{"formula": "Rb2Co2PaO6", "sg": "#8", "xc": "HSE06", "theoretical least direct gap [eV]": 2.84, "theoretical band gap with spin-orbit coupling [eV]": 2.20}
{"formula": "K2S3O6", "sg": "Pnma", "xc": "r2SCAN", "bulk modulus [GPa]": 19}
{"formula": "Cs3PbCd2Cl9", "sg": "#164", "xc": "HSE06", "theoretical least direct gap [eV]": 4.24, "theoretical band gap with spin-orbit coupling [eV]": 2.96, "theoretical least direct gap with spin-orbit coupling [eV]": 4.07}
{"formula": "MnPdPtO6", "sg": "#163", "xc": "r2SCAN", "shear modulus [GPa]": 119, "Young's modulus [GPa]": 303, "Poisson ratio": 0.28, "density [g/cm³]": 8.36, "hydrostatic bulk modulus [GPa]": 218, "universal anisotropy index": 1.1}
{"formula": "YNiCu11", "sg": "#12", "xc": "r2SCAN", "elastic constant (C44) [GPa]": 86.0, "elastic constant (C55) [GPa]": 49.2, "elastic constant (C66) [GPa]": 43.0, "elastic constant (C15) [GPa]": -4.1, "elastic constant (C25) [GPa]": -1.3, "elastic constant (C35) [GPa]": 1.2}
{"formula": "BaPb2MnSe4", "sg": "#63", "xc": "r²SCAN+rVV10", "field gradient Vzz (Mn) [×10²¹ V/m²]": -0.38, "field gradient's asymmetry (Mn)": 0.17, "quadrupole coupling size (Mn) [MHz]": 3.06, "highest NQR line (Mn) [MHz]": 0.911}
{"formula": "TiSnCl6", "sg": "#12", "xc": "r²SCAN+rVV10", "electron mass (along [101]) [m_e]": 0.46, "electron mass (at 3° from [10−1]) [m_e]": 13, "electron mass (along b) [m_e]": 20}
{"formula": "Ca4Bi3", "sg": "#220", "xc": "r²SCAN+rVV10", "states at Fermi level with spin-orbit coupling [per eV per atom]": 0.42}
{"formula": "NaFeSe2", "sg": "#15", "xc": "r2SCAN", "electrons per atom (filled shells, Fe 3d)": 6.3, "band centre from the valence band top (filled shells, Fe 3d) [eV]": -3.62, "electrons per atom (filled shells, Se 4p)": 4.9, "band centre from the valence band top (filled shells, Se 4p) [eV]": -2.29}
{"formula": "YbBr3", "sg": "C2/m", "xc": "r²SCAN+rVV10", "formation energy [eV per atom]": -1.87, "observed": "YbBr3 (R-3): formation enthalpy = -2.01 eV/atom (298 K)"}
{"formula": "Ba2IrPtAl4", "sg": "#38", "xc": "r2SCAN", "states at Fermi level with spin-orbit coupling [per eV per atom]": 0.54}
{"formula": "MnSi4P4", "sg": "#1", "xc": "r2SCAN", "elastic constant (C45) [GPa]": 11.7, "elastic constant (C46) [GPa]": -15.2, "elastic constant (C56) [GPa]": -4.2}
{"formula": "Bi2MnSnO6", "sg": "#146", "xc": "r²SCAN+U", "theoretical band gap [eV]": 2.52}
{"formula": "orthorhombic YF3", "sg": "Pnma", "xc": "r2SCAN", "bulk over shear modulus": 2.21, "longitudinal sound speed [km/s]": 6.23, "transverse sound speed [km/s]": 3.31, "mean sound speed [km/s]": 3.70, "Debye temperature [K]": 482, "minimum lattice thermal conductivity [W/(m K)]": 1.4}
{"formula": "La2Pd6P", "sg": "#166", "xc": "r2SCAN", "reflectance (450 nm) [%]": 46, "reflectance (550 nm) [%]": 47, "reflectance (633 nm) [%]": 46, "reflectance (650 nm) [%]": 46}
{"formula": "AgSn3Se4", "sg": "#65", "xc": "r²SCAN+rVV10", "field gradient Vzz (Ag) [×10²¹ V/m²]": -0.50, "field gradient's asymmetry (Ag)": 0.82}
{"formula": "schneiderhöhnite (Fe4As5O13)", "xc": "r²SCAN+U", "electrons per atom (filled shells, Fe 3d)": 5.8, "band centre from the valence band top (filled shells, Fe 3d) [eV]": -5.95, "electrons per atom (filled shells, As 4s)": 1.3, "band centre from the valence band top (filled shells, As 4s) [eV]": -7.72, "electrons per atom (filled shells, As 4p)": 1.7, "band centre from the valence band top (filled shells, As 4p) [eV]": -4.60}
{"formula": "Li3NdBi2S6", "sg": "#12", "xc": "r2SCAN", "distance to the next valence band [eV]": 0.69}
{"formula": "NaRuCl6", "sg": "#166", "xc": "r²SCAN+rVV10 shifted to the HSE06 gap", "theoretical onset above band gap [eV]": 0.33, "onset of direct absorption at 10 per μm [eV]": 2.23, "direct absorption at 589 nm [per μm]": 5.4, "efficiency of an ideal solar cell 0.5 μm thick by direct absorption [%]": 18.3}
{"formula": "NiCuZn2", "sg": "P4/mmm", "xc": "r2SCAN", "mean Bader charge (Ni) [e]": -0.25, "mean Bader charge (Cu) [e]": -0.14, "mean Bader charge (Zn) [e]": 0.19}
{"formula": "Y4MnSe7", "sg": "#8", "xc": "r²SCAN+rVV10", "mean Bader charge (Y) [e]": 1.96, "mean Bader charge (Mn) [e]": 1.21, "mean Bader charge (Se) [e]": -1.29}
{"formula": "Ti3TeI4Br3", "sg": "#156", "xc": "r²SCAN+U+rVV10", "energy above hull [meV/atom]": 26, "density [g/cm³]": 4.76, "formation energy with spin-orbit coupling [eV/atom]": -1.056}
{"formula": "Sb3SeBr4Cl3", "sg": "#156", "xc": "r²SCAN+rVV10 shifted to the HSE06 gap", "refractive index at long wavelengths": 2.48, "electronic permittivity": 6.16, "refractive index at 589 nm": 2.72, "birefringence at long wavelengths": 0.119, "birefringence at 589 nm": 0.160, "onset of direct absorption at 1 per μm [eV]": 2.82}
{"formula": "CaCu2Au10", "sg": "#69", "xc": "r2SCAN", "colour CIELAB (L*)": 82, "colour CIELAB (a*)": 4, "colour CIELAB (b*)": 10, "colour CIELAB (C*)": 11}